DFT results

Within LAK on r2SCAN geometries, an O atom (bonded to 4 Zn; 3.80 Å from the defect) at interstitial H (charge +1; as a hydroxyl; nearest metals Zn at 2.3 Å, Zn at 2.4 Å, Zn at 2.5 Å, Zn at 2.7 Å and Zn at 2.7 Å) in amorphous GaZnO_x (Ga/Zn = 1/5) (remark: such values missed their lab check; a learned potential made the glass; includes a lasting rearrangement of the glass) is found to have a quadrupole coupling C_Q of ¹⁷O of 2.13 MHz. Within rev-vdW-DF2 on r2SCAN+rVV10 geometries, one H2O molecule in hydrogenated amorphous silicon carbon nitride (SiCN:H) with 21 at.% H (model composition Si46N32C26H28) (deepest energy well in a single cell, centered 2.06 Å from the closest atom of the undisturbed matrix, with a closest contact of 1.80 Å between H and N) (remark: not checked against measurements; the glass is a bond-switching model; for the intact gas, which may also react with the glass) is found to have a solution energy (from the free gas, negative if bound) of -0.84 eV. Within ωB97M-V//ωB97X-D3(BJ), the gas-phase dissociation AlH(OSiMe3) → Al(OSiMe3) + H (remark: not checked against measurements) is found to have a bond dissociation energy at 0 K of 1.28 eV. A freestanding 1.04 nm (100) film of AlRu (space group Pm-3m) (7 atomic planes thick, aluminum outermost on each side) was studied in r2SCAN meta-GGA, where its density of states at the Fermi level equals 0.386 states/(eV atom). gaseous BH3(thf) (thf: tetrahydrofuran) was studied in PBE0-D3(BJ), where its B-H distance (centre to ligand) equals 1.207 Å, its B-O distance (centre to ligand) equals 1.613 Å, its intrinsic atomic orbital charge on the central B equals -0.33 e and its Bader charge on the central B equals 1.88 e. Within r2SCAN+rVV10, hexafluoroacetylacetone (enol) adsorbed on chlorinated monoclinic HfO2(-111), with 2.3 terminal Cl and 6.9 bridging Cl per nm² (molecular adsorbate, areal density 0.76 nm⁻²) is found to have a deformation energy of the surface of 0.00 eV, a deformation energy of the adsorbate of 0.01 eV, an interaction energy of the deformed adsorbate and surface of -0.59 eV and a nonlocal dispersion term of the adsorption energy of -0.43 eV. Within LC-ωPBE-D3(BJ)/SMD//B3LYP-D4 with no outer waters, the aqueous conversion of [Zr(C2H5NO2)(OH)2(H2O)4]²⁺ (distorted dodecahedral, singlet, ligand bound by 2 carboxyl O, protonated at amine N) to [Zr(C2H5NO2)(OH)2(H2O)5]²⁺ (dodecahedral, singlet, ligand bound by 1 carboxyl O, protonated at amine N) (balanced by liquid water; ligand, in any protonation state: glycinate) (remark: not checked against measurements) is found to have a standard Gibbs energy change at 25 °C of 18.6 kJ/mol. gaseous InEt2 (name: diethylindium) was studied in ωB97M-V//ωB97X-D3(BJ) (remark: not checked against measurements), where its vertical ionization energy equals 6.62 eV, its adiabatic ionization energy equals 5.68 eV, its vertical electron affinity equals 0.84 eV, its adiabatic electron affinity equals 1.27 eV and its anion vertical detachment energy equals 1.49 eV. Within r2SCAN meta-GGA, a Ga atom (bonded to 4 O; 3.97 Å from the defect) at interstitial H (charge +1; as a hydroxyl; nearest metals Zn at 2.2 Å, Zn at 2.4 Å, Zn at 2.7 Å, In at 2.7 Å and In at 2.9 Å) in amorphous-phase InGaZnO4 (remark: such values missed their lab check; a learned potential made the glass) is found to have a quadrupole coupling C_Q of ⁷¹Ga of 7.5 MHz and a field-gradient asymmetry η of 0.74. Within harmonic transition-state theory on RPBE//rev-vdW-DF2, the dissociation of adsorbed AlH into adsorbed Al and H on Ir(111) (remark: an earlier saddle may be higher) is found to have a log10 of the forward rate constant in s⁻¹ (200 °C) of 9.9, a log10 of the forward rate constant in s⁻¹ (300 °C) of 10.5, a log10 of the forward rate constant in s⁻¹ (400 °C) of 10.9 and a log10 of the backward rate constant in s⁻¹ (300 °C, per site at unit coverages) of 11.9. Within r2SCAN+rVV10//rev-vdW-DF2, the reaction Al(acac)(CH3)2* → Al(CH3)2* + acac* on Mo(111) (acac: acetylacetonate) (remark: the same calculation in rev-vdW-DF2 missed its lab check; the barrier may be far too high, as the path may not begin at the reactant's lowest pose) is found to have an activation barrier from the adsorbed reactant of 0.51 eV and an energy of the transition state relative to the gas-phase reactant of -3.09 eV. Within ωB97M-V//ωB97X-D3(BJ), the gas-phase dissociation Si(allyl)Cl3⁺ → SiCl3 + allyl⁺ (remark: not checked against measurements) is found to have a dissociation energy at 0 K of 2.20 eV. A C atom (in C9H21O3Ti; bonded to 3 H and C; one of 6 alike) of the adsorbed product of the step N-H* + Ti(OiPr)4 → N-Ti(OiPr)3* + iPrOH on β-Si3N4(0001) with 6.0 NH2 and 6.0 NH per nm² (coverage 0.67 per nm²) was studied in r2SCAN ΔSCF on r2SCAN+rVV10 geometries (remark: not checked against measurements; the product may have lower forms), where its core-level C 1s binding-energy shift (relative to C bonded to 3 H and C in gaseous Ti(OiPr)4) equals -1.03 eV, its initial-state part of the C 1s shift (relative to C bonded to 3 H and C in gaseous Ti(OiPr)4) equals -0.21 eV and its final-state (screening) part of the C 1s shift (relative to C bonded to 3 H and C in gaseous Ti(OiPr)4) equals -0.82 eV. the gas-phase reaction AlCl2(NHiPr) → AlCl2(NH2) + propene was studied in ωB97M-V//PBE0-D3(BJ) (remark: not checked against measurements), where its reaction enthalpy at 298 K equals 64.0 kJ/mol, its Gibbs energy of reaction at 298 K and 1 bar equals 11 kJ/mol, its Gibbs energy of reaction at 500 K and 1 bar equals -27 kJ/mol and its Gibbs energy of reaction at 700 K and 1 bar equals -66 kJ/mol. The reaction O-H* + SiHCl3 → O-SiCl3* + H2 on a-SiO2 (4.1 OH/nm²) (slab cell with a surface area of 1.45 nm²) was studied in rev-vdW-DF2//r2SCAN+rVV10 (remark: not checked against measurements; one patch of a glass that a learned potential made; the slab has a lower form), where its reaction energy (from the separated reactants to the adsorbed products) equals -1.07 eV, its reaction energy (from the separated reactants to the separated products) equals -1.02 eV and its desorption energy of the gaseous product equals 0.05 eV. Within RPBE//rev-vdW-DF2, CH3NHCH2(ads) → CH3NHCH(ads) + H(ads) on Si-terminated RhSi(011) (MnP type, axes b < a < c) is found to have an activation barrier from the adsorbed reactant of 0.67 eV. Within r2SCAN meta-GGA, GaN (wurtzite), Ti content 12.5% of cation sites, compensating cation vacancies 4.17% of cation sites (fully relaxed, single Ga40Ti6N48 SQS) (remark: not checked against measurements) is found to have a longitudinal sound speed along c at open circuit of 7.61 km/s. Within r2SCAN-D4//ωB97X-D3(BJ), gaseous Ir(OMe) (name: methoxoiridium) (remark: the singlet is spin-contaminated, so the true gap is probably about twice this) is found to have an electronic energy of the singlet relative to the triplet of 0.23 eV. Within harmonic transition-state theory on rev-vdW-DF2, the reaction Si2H6* → SiH3SiH2* + H* on Si-terminated C54-TiSi2(111) (remark: this method missed its lab check on barriers) is found to have a log10 of the forward rate constant in s⁻¹ (200 °C) of 11.8, a log10 of the forward rate constant in s⁻¹ (300 °C) of 11.9, a log10 of the forward rate constant in s⁻¹ (400 °C) of 12.0, a log10 of the backward rate constant in s⁻¹ (300 °C, per site at unit coverages) of 9.4 and a log10 of the reaction probability per collision from the gas (300 °C) of -0.1. gaseous Ta(NtBu)Br (name: bromo(tert-butylimido)tantalum) was studied in ωB97M-V//ωB97X-D3(BJ) (remark: a ground state's spin is unsure; spin-contaminated), where its change in the cation's energy on relaxing from the neutral's geometry equals -0.23 eV and its change in the anion's energy on relaxing from the neutral's geometry equals -0.38 eV. Within optB88-vdW//r2SCAN+rVV10, a full inhibitor layer of acetylacetone (enol) (bound by Hacac + OH* → C5H7O2* + H2O) on monoclinic ZrO2(-111), hydroxylated (4.5 bridging OH per nm²) (surface cell area 1.33 nm², 3.0 molecules nm⁻²) (remark: r2SCAN+rVV10 missed its lab check on layers' densities and losses) is found to have a mean reaction energy per molecule of -0.91 eV and a reaction energy of putting back the most weakly held molecule of -0.69 eV. the second transition state in the aqueous cleavage of the Ge-Ge bond of Ge(GeH3)(OH)2-GeH3 (a cluster model of germanium) by HF with H3O⁺ (3 further explicit waters, etchant at 1 mol/L, its parts already together, associative path; at this point: Ge-Ge breaks and 2 H transfers) was studied in ωB97M-V/SMD//B3LYP-D4, where its Ge-Ge Wiberg bond order (bond to the leaving group) equals 0.08, its intrinsic atomic orbital charge on the central Ge equals 1.37 e and its intrinsic atomic orbital charge on the leaving Ge equals -0.37 e. A nearest-neighbor N_O–N_O pair in alpha-Al2O3 (space group R-3c) (charge +1, spin 1/2, about C1 symmetry, nucleus: Al with 4 O at 1.76 to 2.22 Å and 2 N at 1.86 to 2.05 Å, 2.05 Å from the atom with the most spin) was studied in HSE06 hybrid DFT (remark: the sign means little, as η is near 1), where its quadrupole coupling eQVzz/h of ²⁷Al equals 8.36 MHz and its field-gradient asymmetry η equals 0.96. Nb (cell and coordinates from the r²SCAN meta-GGA) was studied in DFT (PBEsol), where its product ρλ of resistivity and mean free path (constant mean free path) equals 3.93 ×10⁻¹⁶ Ω m². An O atom (bonded to 2 In and 1 Ga; 3.85 Å from the defect) at interstitial H (charge +1; as a hydroxyl; nearest metals In at 2.4 Å, In at 2.8 Å, In at 2.8 Å, In at 2.9 Å and Ga at 3.0 Å) in amorphous In-Ga-Zn oxide (In:Ga:Zn = 4:1:1) was studied in LAK on r2SCAN geometries (remark: such values missed their lab check; a learned potential made the glass), where its quadrupole coupling C_Q of ¹⁷O equals 5.53 MHz. Within HSE06 hybrid DFT, a vanadium substitutional on cadmium in CdTe (remark: spin-orbit coupling matters here, and is left out; less sure for a partly filled d or f shell; this method missed its lab check) is found to have a transition level above valence band (+1/0) of 0.62 eV and a transition level below conduction band (+1/0) of 0.95 eV. CsCl-type HgLi (space group Pm-3m) (cell and coordinates from the r²SCAN meta-GGA) was studied in r2SCAN + Boltzmann transport with a constant mean free path (remark: this method missed its lab check), where its ordinary weak-field Hall coefficient at 295 K (negative if electron-like) equals -0.641 ×10⁻¹⁰ m³/C. Within PBEsol ΔSCF on r2SCAN+rVV10 geometries, a surface Al atom (bonded to 6 Ni and 4 Al, and to Br of the adsorbate; 0.1 Å below the adsorbate-free surface's top heavy atom; one of 2 alike) beside reacted Br2 (split into 2 × Br (on Al and Ni)) on clean (110) surface of NiAl (coverage = 1.08/nm2) (remark: its lab check passed, but had no case like this; its calibration, in a metal, may not carry over; other products may be lower) is found to have a core-level Al 2p3/2 binding energy (from the Fermi level, calibrated to one measured line) of 72.82 eV. the Si–O bond-breaking reaction in H3PO4-assisted aqueous hydrolysis of a low-k organosilicate, modeled by the Si(CH3)(OH)2-OSi(OH)3 cluster (microsolvated by 3 additional H2O, c(etchant) = 1 mol/L, direct path without an adduct) was studied in ωB97M-V/C-PCM//B3LYP-D4 (remark: this method missed its lab check; the change with temperature is unreliable), where its log10 of the Eyring rate per bond in s⁻¹ (80 °C, 1 mol/L of etchant) equals -2.3 and its log10 of the Eyring rate per bond in s⁻¹ (160 °C, 1 mol/L of etchant) equals -1.8. F on Se's site in 2H-MoSe2 (space group P63/mmc) (with the pure elements as reservoirs) was studied in HSE06 hybrid DFT (remark: not checked against measurements), where its formation energy with Fermi level in mid gap equals -0.51 eV, its most stable charge with Fermi level in mid gap equals 0.00 e, its formation energy with Fermi level at valence band top (charge +1) equals -1.09 eV and its formation energy with Fermi level at valence band top (charge 0) equals -0.51 eV. Within PBEsol + transition-state theory with r2SCAN vibrations, OsAl (space group Pm-3m) (0.2 at.% excess Al) (remark: the same calculation in r2SCAN missed its lab check on diffusion in compounds; a lower path may exist) is found to have a Arrhenius activation energy at 300 °C of the net-transport (not tracer) diffusivity of whole formula units of 3.95 eV, a log10 of the net-transport (not tracer) diffusivity of whole formula units in cm²/s at 100 °C of -57.3, a log10 of the net-transport (not tracer) diffusivity of whole formula units in cm²/s at 300 °C of -38.7 and a log10 of the net-transport (not tracer) diffusivity of whole formula units in cm²/s at 400 °C of -33.5. the gas-phase dissociative electron attachment e⁻ + RhH(PF3)4 → Rh(PF3)4 + H⁻ was studied in B2GP-PLYP-D3(BJ)//ωB97X-D3(BJ) (remark: not checked against measurements), where its thermochemical threshold energy at 0 K equals 2.69 eV.